Computed values

When L12 Pd₃Sn in Pm3̄m is calculated with r2SCAN+D3, the formation energy is -0.53 eV/atom.